formula  space group  method  volumetric mass density [g/cm3]  formation energy with respect to competing phases [meV/atom]  cohesive energy Ec [eV/atom]
Cs3AuPb4  No. 59  DFT-r2SCAN  6.47  -33  2.49